Simulation summary

- amorphous Sn72In19Zn9 oxide: DFT (r2SCAN) (remark: a learned potential made the glass) static dielectric constant 14.497
- a-Hf0.68Ta0.32O2.16: DFT (r2SCAN) (remark: a learned potential made the glass) static dielectric constant 18.857
- a-Ge0.38Se0.54S0.08: DFT (r2SCAN) (remark: a learned potential made the glass) static dielectric constant 11.195
- a-In0.83Si0.09Al0.08O1.54: DFT (r2SCAN) (remark: a learned potential made the glass) static dielectric constant 14.964
- a-Al0.59Ge0.41O1.705: DFT (r2SCAN) (remark: a learned potential made the glass) static dielectric constant 8.623
- a-B0.57Si0.43O1.715: DFT (r2SCAN) (remark: a learned potential made the glass) static dielectric constant 3.545
- amorphous Ta45Si30Hf25 oxide: DFT (r2SCAN) (remark: a learned potential made the glass) static dielectric constant 12.289
- a-Zn0.46Ga0.32Sn0.22O1.38: DFT (r2SCAN) (remark: a learned potential made the glass) static dielectric constant 14.277